First-principles data

Ni3Pt2CoMn2 in Amm2, no. 38; PET-OMat-S (machine-learned potential); enthalpy of formation -0.2 eV per atom
TiIrCoCu in Pmmm; mBEEF; magnetic moment per atom 0.2 Bohr magnetons per atom
Ba4TiSn2RuO12 in R-3m; MACE-MPA-0+D3(BJ) (machine-learned potential) (remark: without LO-TO splitting); highest-frequency Γ mode without LO–TO splitting 770 cm-1
SnZrMg2O6 in R3, no. 146; DFT-HSE06 (remark: doubtful); directionally averaged hole effective mass (harmonic mean) 2.008 m_0
Ga2Pt2ScIn in P-3m1, no. 164; MS-PBEl; N(E) within ~0.2 eV of E_F 0.419 states/eV per atom
Al5Ru3Co3Ge in Cmm2, no. 35; DFT-PBEsol; N(E) within ~0.4 eV of E_F 0.531 states/eV per atom
Ti2PdNi3Al2 in P3m1; DFT-HSE06; computed energy gap 0.0 eV
Al5Cu3 in C2/m, no. 12; DFT-PBEsol; enthalpy of formation -0.1 eV per atom
Zn2CdMg2Se5 in I-4m2, no. 119; DFT-r2SCAN; cell volume per atom 25 Å^3/atom
ZrSn2Se5Te in P3m1, no. 156; OFR2 (remark: doubtful: it includes the strain energy of another functional's geometry); enthalpy of formation -0.7 eV per atom
Pd3CoGe2Si2 in P4mm, no. 99; DFT-r2SCAN (remark: doubtful: the average over energy may be far from the value at the Fermi level itself, and can even change the other way); N(E) within ~0.2 eV of E_F 0.216 states/eV per atom
BiSr4Br5 in C2/m, no. 12; PET-MAD-S 1.6 (machine-learned potential) (remark: without LO-TO splitting); highest-frequency Γ mode without LO–TO splitting 152 cm-1
GaAl2P3 in Immm, no. 71; DFT-HSE06; N(E) within ~0.2 eV of E_F 0.337 states/eV per atom
Si3As4 in P-43m, no. 215, -1.5% uniaxial deformation along [111]; DFT-PBEsol; E(ε) − E(0) 1.892 meV/atom; σ (uniaxial, tension positive) -1.884 GPa
Al2Rh in I4/mmm, no. 139; DFT-r2SCAN; cell volume per atom 14 Å^3/atom
AgPt5P in P4/mmm, no. 123; DFT-PBEsol; c33 325.2 GPa; c44 58.07 GPa; Poisson's ratio (Voigt–Reuss–Hill average) 0.376; polycrystalline longitudinal elastic wave velocity v_l 4.314 km s⁻¹; transverse sound velocity v_t of the polycrystalline aggregate 1.921 km s⁻¹; elastic Debye temperature θ_D 260.4 K